{"formula": "tetragonal ordered TaW0.8Mo0.2", "sg": "P4/mmm", "case": "under uniaxial strain of -3% in the [110] direction", "xc": "DFT-HSE06", "theoretical band gap [eV]": 0.00}